A (010)-cut slab of La2C2O (around 9 Å in thickness, indices relative to the ordered structure's axes, outermost C exchanged for Si) was studied in GGA-PBEsol, where its average nearest-neighbor distance equals 2.053 Å, its thickness excluding van der Waals radii equals 8.544 Å and its minimum distance d_min from a substitution site to any atom in the rest of the slab equals 1.755 Å.
The (010) surface of Sc3RhGaAl2Sn2 [Amm2] (6.0 Å film) was studied in r²SCAN, where its average nearest-neighbor distance equals 2.688 Å, its slab thickness between the outermost nuclei equals 4.503 Å and its minimum nearest-neighbour distance equals 2.592 Å.
A (11-20) slab of trigonal Al2MoWN4 [P3m1] (t_film = 4.5 Å) was studied in r²SCAN, where its average nearest-neighbor distance equals 1.888 Å, its slab thickness between the outermost nuclei equals 3.604 Å and its minimum nearest-neighbour distance equals 1.781 Å.
Within r²SCAN, the (10-10) surface of InBiO2 [P63/mmc] (5.8 Å film) is found to have an average nearest-neighbor distance of 2.185 Å, a slab thickness between the outermost nuclei of 4.602 Å and a minimum nearest-neighbour distance of 2.101 Å.
The (10-10) surface of Ta2W9Mo [P-3m1] (3.9 Å film) was studied in r²SCAN, where its average nearest-neighbor distance equals 2.493 Å, its slab thickness between the outermost nuclei equals 2.497 Å and its minimum nearest-neighbour distance equals 2.346 Å.
The (10-10) surface of Fe2Co3Ge [P-3m1] (3.4 Å film) was studied in r²SCAN, where its average nearest-neighbor distance equals 2.339 Å, its slab thickness between the outermost nuclei equals 2.324 Å and its minimum nearest-neighbour distance equals 2.213 Å.
A (110) slab of monoclinic Ir4La8Ba [C2/m] (t_film = 8.2 Å) was studied in GGA-PBEsol, where its average nearest-neighbor distance equals 2.773 Å, its slab thickness between the outermost nuclei equals 6.275 Å and its minimum nearest-neighbour distance equals 2.682 Å.
A 2D sheet of rhombohedral ZnPS3 [R-3] (number of layers: 1) was studied in HSE06+D3, where its average nearest-neighbor distance equals 2.127 Å, its thickness excluding van der Waals radii equals 3.205 Å and its a equals 5.952 Å.